formula & symmetry & system & functional & remark & result \\
\hline
AlCo5NbTi & Pmm2 & - & PBEsol & - & density of states within about 0.4 eV of the Fermi level 0.879 states/eV per atom \\
C2HfN2Ti3 & P4mm & - & HISS & - & calculated band gap 0.0 eV \\
NiSSe & R-3m & - & r2SCAN+D3(BJ) & - & formation energy -0.4 eV per atom \\
CaSc2Zn9 & C2/m & neutral Zn-on-Sc antisite defect (ZnSc), 36-atom simulation cell & r2SCAN & - & mean outward shift of the defect site's first shell of neighbours -0.002 Å; largest shift of a host atom 0.125 Å \\
Al2NP & P1 & - & PET-MAD-S 1.6 (machine-learned potential) & - & volume 15 Å³ per atom \\
AlCNb2 MAX phase & - & Y on the Nb site (YNb), 1-in-16 replacement & PET-OMAD-S (machine-learned potential) & - & substitution energy 0.8 eV \\
Ge3Si3VW2 & I4mm & Al on the Ge site (Al_Ge) (next to 1 Ge, 4 Si, 1 V and 4 W), 1-in-12 replacement & PET-MAD-S 1.6 (machine-learned potential) & - & substitution energy -0.6 eV \\
Ba4Se2IBr & P2/m & Te substituting for Se (site 2 of 2), 1 in 8 & PBEsol & - & density of states within about 0.4 eV of the Fermi level 0.441 states/eV per atom \\
HfSe3 & P21/m & Cr on the Hf site (CrHf), 1-in-8 replacement & PBEsol & doubtful: it includes the strain energy of another functional's geometry & substitution energy 3.5 eV \\
Ni2PdTi2 & P4/mbm & (100) face, 13.5-Å-thick slab & r2SCAN & - & density of states within about 0.2 eV of the Fermi level 0.681 states/eV per atom \\
CaNi4Si6 & I-42m & - & LDA & - & density of states within about 0.4 eV of the Fermi level 0.363 states/eV per atom \\
La6RhCo2 & P-31m & (11-20) surface, 3.5 Å film & PBEsol & - & surface energy 1.0 J/m² \\
HfMg3N6Ti2 & C2/m & - & r2SCAN+SOC & doubtful: it includes the strain energy of another functional's geometry & formation energy -1.6 eV per atom \\
AsClSe & - & neutral As-on-Se antisite defect (AsSe) in a sheet, 36-atom simulation cell & PBEsol & - & height between the outermost atoms 3.220 Å; mean outward shift of the defect site's first shell of neighbours -0.091 Å; largest shift of a host atom 0.174 Å \\
AsAuTe4 & C2/m & neutral Te self-interstitial (Te_i), 36-atom cell, chemical potentials of the pure elements & PBEsol & - & formation energy 2.0 eV \\
GePtTe & Pca21 & - & PET-MAD-S 1.6 (machine-learned potential) & - & lowest optical phonon at the zone centre (negative if imaginary) 81.75 cm⁻¹ \\
SSe3W2 & Pmm2 & - & LDA & - & calculated widest gap near the Fermi level 0.871 eV; calculated gap between filled and empty levels 0.871 eV \\
Ge5S2Se4Sn3Te2 & I4mm & - & LDA & doubtful: it includes the strain energy of another functional's geometry & formation energy -0.3 eV per atom \\
Mn3Ga2Al2 & C2/m & (100) surface, 4.0 Å film & LDA & - & calculated band gap 0.0 eV \\
La4RhAg3 & Pmm2 & - & HSE06 & - & calculated band gap 0.0 eV \\
As2CuFe2H2O10 & P-1 & neutral O vacancy (VO) (next to 1 H), 34-atom cell, chemical potentials of the pure elements & r2SCAN & not the ground state & formation energy 3.6 eV \\
BaRh2Si9 & P-1 & neutral Rh vacancy (VRh) (site 1 of 2), 48-atom cell, chemical potentials of the pure elements & PET-OMAD-S (machine-learned potential) & - & formation energy 4.2 eV \\
In3Te4 & R-3m & Bi on the In site (BiIn) (site 1 of 2), 1-in-12 replacement & r2SCAN & - & density of states within about 0.4 eV of the Fermi level 0.268 states/eV per atom \\
Ge4SiSn5 & Cm & - & mBEEF & - & density of states within about 0.4 eV of the Fermi level 0.069 states/eV per atom \\